We ran HSE06 with spin-orbit coupling where it matters, at 300 K on La3AgGeS7 (P63) and found that its conduction-band DOS effective mass from HSE06 is 1.57 m0.

We ran HSE06 with spin-orbit coupling where it matters, at 300 K on Ga4GeSb2Te (I-42m) and found that its conduction-band DOS effective mass from HSE06 is 0.27 m0.

When Tl2BeCl4 (Pnma) (carriers: electrons) is calculated with HSE06 with spin-orbit coupling where it matters, at 300 K, the conduction-band DOS effective mass from HSE06 is 3.49 m0.

We ran HSE06 with spin-orbit coupling where it matters, at 300 K on Sr3Ge2P4 (P21/c) and found that its conduction-band DOS effective mass from HSE06 is 1.64 m0.

We ran HSE06 with spin-orbit coupling where it matters, at 300 K on chalcopyrite BeSiAs2 (I-42d) and found that its conduction-band DOS effective mass from HSE06 is 0.94 m0.

We ran HSE06 with spin-orbit coupling where it matters, at 300 K on Zn2GaO2N (Cmc21) and found that its conduction-band DOS effective mass from HSE06 is 0.22 m0.

When K2Zn3SiAs4 (C222) is calculated with HSE06 with spin-orbit coupling where it matters, at 300 K, the conduction-band DOS effective mass from HSE06 is 0.34 m0.

We ran HSE06 with spin-orbit coupling where it matters, at 300 K on RhSbTe (P213) and found that its conduction-band DOS effective mass from HSE06 is 2.20 m0.

When AgHg2AlS4 (I-42m) is calculated with HSE06 with spin-orbit coupling where it matters, at 300 K, the conduction-band DOS effective mass from HSE06 is 0.17 m0.

When Sb2Te2S (R-3m) is calculated with HSE06, the conduction-band DOS effective mass from HSE06 is 0.47 m0, the HSE06 conduction-band complexity factor is 3.9, the smallest principal electron effective mass (HSE06) is 0.14 m0, the largest principal electron effective mass (HSE06) is 0.59 m0, the minimum same-k energy spacing from the lowest conduction band to the next near the conduction band minimum in HSE06 is 0.38 eV and the assured Nv*K* for electrons (HSE06) is 3.9.

We ran HSE06 with spin-orbit coupling where it matters, at 300 K on TlIBr (I4/mmm) (carriers: electrons) and found that its conduction-band DOS effective mass from HSE06 is 0.87 m0.

We ran HSE06 with spin-orbit coupling where it matters, at 300 K on CaIn2P2 (P63/mmc) and found that its conduction-band DOS effective mass from HSE06 is 0.58 m0.

When Sr2Sb2O7 (Imma) (carriers: electrons) is calculated with HSE06 with spin-orbit coupling where it matters, at 300 K, the conduction-band DOS effective mass from HSE06 is 0.34 m0.

When AgZnGaS3 (Cm) is calculated with HSE06 with spin-orbit coupling where it matters, at 300 K, the conduction-band DOS effective mass from HSE06 is 0.20 m0.

We ran HSE06 with spin-orbit coupling where it matters, at 300 K on BiInO4 (Cmmm) and found that its conduction-band DOS effective mass from HSE06 is 0.15 m0.

We ran HSE06 with spin-orbit coupling where it matters, at 300 K on ordered In0.5Al0.5Sb (P-4m2) and found that its conduction-band DOS effective mass from HSE06 is 0.13 m0.